LiAlSnSe$_4$ [#82] by DFT (r2SCAN) -> onset of strong absorption (10 per μm) 2.543 eV, reflectance at 589 nm 23.26 %, refractive index at 589 nm 2.863, extinction coefficient at 589 nm 0.014, refractive index at 193 nm 2.107, extinction coefficient at 193 nm 1.814
α-SeO$_2$, uniaxial strain ε = -2.4% along [100] by GW (G0W0@r2SCAN) -> onset of strong absorption (10 per μm) 5.781 eV, reflectance at 589 nm 10.92 %, refractive index at 589 nm 1.987, extinction coefficient at 589 nm 0.000, refractive index at 193 nm 2.889, extinction coefficient at 193 nm 0.825; vs experiment: unstrained SeO2 (P42/mbc): refractive index 1.76 (at 589 nm)
BaSrSb2O6 [Cm] by DFT (PBEsol) -> onset of strong absorption (10 per μm) 1.773 eV, reflectance at 589 nm 36.34 %, extinction coefficient at 589 nm 1.829, refractive index at 193 nm 2.255, extinction coefficient at 193 nm 1.085
Ti$_2$Al$_3$InN$_6$ [#1] by hybrid DFT (HSE06) -> onset of strong absorption (10 per μm) 1.216 eV, reflectance at 589 nm 37.09 %, refractive index at 589 nm 2.249, extinction coefficient at 589 nm 1.935, refractive index at 193 nm 2.410, extinction coefficient at 193 nm 2.152
TiSeS$_4$ [#10], -3.6% (100) biaxial strain, out-of-plane dimension fixed by r2SCAN0 -> onset of strong absorption (10 per μm) 2.327 eV, reflectance at 589 nm 42.12 %, refractive index at 589 nm 4.697, extinction coefficient at 589 nm 0.063, refractive index at 193 nm 2.034, extinction coefficient at 193 nm 3.042
BiF3 [Cmcm] by GW (G0W0@HSE06) -> onset of strong absorption (10 per μm) 8.027 eV, reflectance at 589 nm 7.326 %, refractive index at 589 nm 1.742, extinction coefficient at 589 nm 0.000, refractive index at 193 nm 2.012, extinction coefficient at 193 nm 0.000; vs experiment: BiF3 (phase not stated): refractive index 1.74 (at 589 nm)
Zn$_3$CrO$_6$ [#146] by OFR2 -> onset of strong absorption (10 per μm) 1.196 eV, reflectance at 589 nm 33.46 %, refractive index at 589 nm 3.025, extinction coefficient at 589 nm 1.408, refractive index at 193 nm 1.537, extinction coefficient at 193 nm 1.039
MoSbF6 [R-3], on the lattice of MoBiF6 by DFT (PBEsol) -> onset of strong absorption (10 per μm) 4.131 eV, reflectance at 589 nm 10.51 %, refractive index at 589 nm 1.899, extinction coefficient at 589 nm 0.288, refractive index at 193 nm 1.484, extinction coefficient at 193 nm 0.198
KVBr$_6$ [#216] by DFT (r2SCAN) -> onset of strong absorption (10 per μm) 0.936 eV, reflectance at 589 nm 5.430 %, refractive index at 589 nm 1.321, extinction coefficient at 589 nm 0.448, refractive index at 193 nm 1.432, extinction coefficient at 193 nm 0.073
Na$_2$BeGeAs$_2$ [#156] by DFT (r2SCAN) -> onset of strong absorption (10 per μm) 2.042 eV, reflectance at 589 nm 35.43 %, refractive index at 589 nm 3.862, refractive index at 193 nm 1.536, extinction coefficient at 193 nm 2.543
Ba2LaAcO4I2 [Amm2] by hybrid DFT (HSE06) -> onset of strong absorption (10 per μm) 5.471 eV, reflectance at 589 nm 10.85 %, refractive index at 589 nm 1.982, extinction coefficient at 589 nm 0.000, refractive index at 193 nm 2.777, extinction coefficient at 193 nm 0.850
KO$_2$I [#15] by hybrid DFT (HSE06) -> onset of strong absorption (10 per μm) 3.517 eV, reflectance at 589 nm 11.06 %, refractive index at 589 nm 1.997, extinction coefficient at 589 nm 0.000, refractive index at 193 nm 1.724, extinction coefficient at 193 nm 0.765
BeZn3TeS3 [Imm2], Cm order with 42% unlike pairs by hybrid DFT (HSE06) -> onset of strong absorption (10 per μm) 4.134 eV, reflectance at 589 nm 18.59 %, refractive index at 589 nm 2.516, extinction coefficient at 589 nm 0.000, refractive index at 193 nm 3.327, extinction coefficient at 193 nm 2.046
Al$_2$Ga$_2$Sb$_3$As [#156] by hybrid DFT (HSE06) -> onset of strong absorption (10 per μm) 2.383 eV, reflectance at 589 nm 35.17 %, refractive index at 589 nm 3.902, extinction coefficient at 589 nm 0.213, refractive index at 193 nm 1.062, extinction coefficient at 193 nm 2.561
W$_3$Se$_3$S$_2$Te [#8], [100], [010] shear strain component = +4.5% by rev-vdW-DF2 -> onset of strong absorption (10 per μm) 1.717 eV, reflectance at 589 nm 44.23 %, refractive index at 589 nm 4.755, extinction coefficient at 589 nm 0.990, refractive index at 193 nm 1.785, extinction coefficient at 193 nm 2.382
TeSe3O8 [Pm], +2% uniaxial strain along [010] by r2SCAN+D3(BJ) -> onset of strong absorption (10 per μm) 4.274 eV, reflectance at 589 nm 14.15 %, refractive index at 589 nm 2.206, extinction coefficient at 589 nm 0.000, refractive index at 193 nm 2.102, extinction coefficient at 193 nm 1.510
BaAlInPo$_4$ [#23] by DFT (PBEsol) -> onset of strong absorption (10 per μm) 1.537 eV, reflectance at 589 nm 38.27 %, refractive index at 589 nm 3.456, extinction coefficient at 589 nm 1.594, refractive index at 193 nm 1.042, extinction coefficient at 193 nm 2.050
KRbU2O6 [Fm-3m], +3% uniaxial strain along [111], other dimensions held by DFT (PBEsol) -> onset of strong absorption (10 per μm) 2.945 eV, reflectance at 589 nm 17.79 %, refractive index at 589 nm 2.459, extinction coefficient at 589 nm 0.002, refractive index at 193 nm 1.815, extinction coefficient at 193 nm 1.287
HgBe4S5 [I-4] by hybrid DFT (HSE06) -> onset of strong absorption (10 per μm) 4.449 eV, reflectance at 589 nm 17.30 %, refractive index at 589 nm 2.424, extinction coefficient at 589 nm 0.000, refractive index at 193 nm 3.064, extinction coefficient at 193 nm 0.471
Be$_6$CdHgSe$_8$ [#216] by TPSSh -> onset of strong absorption (10 per μm) 3.687 eV, reflectance at 589 nm 19.92 %, refractive index at 589 nm 2.612, extinction coefficient at 589 nm 0.000, refractive index at 193 nm 3.367, extinction coefficient at 193 nm 2.017
orthorhombic AgAlO$_2$, +1% (001) biaxial strain, out-of-plane dimension fixed by DFT (PBEsol) -> onset of strong absorption (10 per μm) 3.535 eV, reflectance at 589 nm 13.56 %, refractive index at 589 nm 2.149, extinction coefficient at 589 nm 0.170, refractive index at 193 nm 2.096, extinction coefficient at 193 nm 0.874
Ba$_2$HgMoO$_6$ [#225] by DFT (r2SCAN) -> onset of strong absorption (10 per μm) 3.548 eV, reflectance at 589 nm 19.75 %, refractive index at 589 nm 2.600, extinction coefficient at 589 nm 0.000, refractive index at 193 nm 2.087, extinction coefficient at 193 nm 0.800
BaCaAl4O8 [Pm], -2.25% biaxial strain in the (100) plane, other dimensions held by DFT (r2SCAN) -> onset of strong absorption (10 per μm) 6.037 eV, reflectance at 589 nm 8.433 %, refractive index at 589 nm 1.819, extinction coefficient at 589 nm 0.000, refractive index at 193 nm 2.136, extinction coefficient at 193 nm 0.244
GeF$_4$ [#217], P = 2 GPa by AK13 -> onset of strong absorption (10 per μm) 7.874 eV, reflectance at 589 nm 2.212 %, refractive index at 589 nm 1.349, extinction coefficient at 589 nm 0.000, refractive index at 193 nm 1.446, extinction coefficient at 193 nm 0.000
CaZrNb2O8 [I-4m2] by SCAN+rVV10 -> onset of strong absorption (10 per μm) 4.746 eV, reflectance at 589 nm 13.47 %, refractive index at 589 nm 2.159, extinction coefficient at 589 nm 0.000, refractive index at 193 nm 2.531, extinction coefficient at 193 nm 0.982
Cs2TlRhF6 [Fm-3m] by DFT (r2SCAN) -> onset of strong absorption (10 per μm) 3.672 eV, reflectance at 589 nm 9.322 %, refractive index at 589 nm 1.879, extinction coefficient at 589 nm 0.000, refractive index at 193 nm 1.996, extinction coefficient at 193 nm 0.414
LaF$_3$ [#194], uniaxial strain ε = +2% along [0001] by GW (G0W0@PBEsol) -> onset of strong absorption (10 per μm) 10.96 eV, reflectance at 589 nm 5.038 %, refractive index at 589 nm 1.579, extinction coefficient at 589 nm 0.000, refractive index at 193 nm 1.655, extinction coefficient at 193 nm 0.000; vs experiment: unstrained LaF3 (tysonite, P-3c1): refractive index 1.6 (single crystal)
ordered Cd$_{0.25}$Zn$_{0.75}$O [#166], (0001) biaxial strain, ε = +1% by DFT (PBEsol) -> onset of strong absorption (10 per μm) 2.461 eV, reflectance at 589 nm 21.07 %, refractive index at 589 nm 2.652, extinction coefficient at 589 nm 0.320, refractive index at 193 nm 2.300, extinction coefficient at 193 nm 0.917
perovskite KYbF$_3$ by HLE17 -> onset of strong absorption (10 per μm) 9.813 eV, reflectance at 589 nm 2.489 %, refractive index at 589 nm 1.375, extinction coefficient at 589 nm 0.000, refractive index at 193 nm 1.433, extinction coefficient at 193 nm 0.000
Bi$_2$TeO$_6$ [#64] by DFT (PBEsol) -> onset of strong absorption (10 per μm) 2.599 eV, reflectance at 589 nm 22.80 %, refractive index at 589 nm 2.827, extinction coefficient at 589 nm 0.059, refractive index at 193 nm 2.569, extinction coefficient at 193 nm 1.415
NaZrPO$_5$ [#15], (001) biaxial strain, ε = +3.6% by GAM -> onset of strong absorption (10 per μm) 4.411 eV, reflectance at 589 nm 9.574 %, refractive index at 589 nm 1.896, extinction coefficient at 589 nm 0.000, refractive index at 193 nm 1.685
NaBaAgHfS$_4$ [#112] by MS1 -> onset of strong absorption (10 per μm) 3.020 eV, reflectance at 589 nm 18.74 %, refractive index at 589 nm 2.524, extinction coefficient at 589 nm 0.079, refractive index at 193 nm 1.914, extinction coefficient at 193 nm 1.455